Simulation summary

LC-ωPBE-D3(BJ)/SMD//B3LYP-D4 predicts that the aqueous reaction H2O + Sn(OH)(OSnOH) → Sn(OH)2 + Sn(OH)2 (undissociated molecules at 1 mol/L in pure water, no explicit solvent) (remark: checked against only a few measurements) has a Gibbs free energy change for the reaction at 25 °C of -6.1 kJ mol⁻¹.